Simulation summary

| formula | space group | case | functional | remark | result |
|---|---|---|---|---|---|
| Ru | P6<sub>3</sub>/mmc, #194 | cleavage fracture on a (0001) plane decorated with Ge_Ru substitutional defects, 3.95 Ge atoms/nm² (1 per 4 primitive surface cells), charge-neutral supercell, cleaved between atomic layers 2.13 Å apart | r2SCAN | r2SCAN probably overstates the clean faces' magnetism | normal traction T<sub>n</sub> at rigid opening δ = 0.25 Å 28.9 GPa; normal traction T<sub>n</sub> at rigid opening δ = 0.45 Å 33.5 GPa; normal traction T<sub>n</sub> at rigid opening δ = 0.65 Å 32.3 GPa; normal traction T<sub>n</sub> at rigid opening δ = 0.9 Å 27.8 GPa; normal traction T<sub>n</sub> at rigid opening δ = 1.4 Å 17.0 GPa; normal traction T<sub>n</sub> at rigid opening δ = 2.2 Å 6.08 GPa |
| TaN | P-6m2 | cleavage through a sheet of B on N sites in the (10-10) plane, WC-type structure, 2.95 B per nm² or 1 per 4 primitive cells of the plane, neutral cell, cut between atomic planes 1.70 Å apart, with N outermost on one side and Ta on the other | r2SCAN | r2SCAN probably overstates the clean faces' magnetism; the guest affects this cut only indirectly | normal traction T<sub>n</sub> at rigid opening δ = 0.25 Å 41.5 GPa; normal traction T<sub>n</sub> at rigid opening δ = 0.45 Å 51.4 GPa; normal traction T<sub>n</sub> at rigid opening δ = 0.52 Å 52.0 GPa; normal traction T<sub>n</sub> at rigid opening δ = 0.65 Å 50.7 GPa; normal traction T<sub>n</sub> at rigid opening δ = 0.9 Å 43.0 GPa; normal traction T<sub>n</sub> at rigid opening δ = 1.4 Å 15.5 GPa |
| SrF<sub>2</sub> | Fm-3m, #225 | mode I cleavage on (110), fluorite structure, cleaved between atomic layers 2.05 Å apart, both surfaces terminated by Sr and F | r2SCAN | - | normal traction T<sub>n</sub> at rigid opening δ = 0.15 Å 5.91 GPa; normal traction T<sub>n</sub> at rigid opening δ = 0.3 Å 8.82 GPa; normal traction T<sub>n</sub> at rigid opening δ = 0.45 Å 9.95 GPa; normal traction T<sub>n</sub> at rigid opening δ = 0.52 Å 10.0 GPa; normal traction T<sub>n</sub> at rigid opening δ = 0.6 Å 9.92 GPa; normal traction T<sub>n</sub> at rigid opening δ = 0.8 Å 9.02 GPa |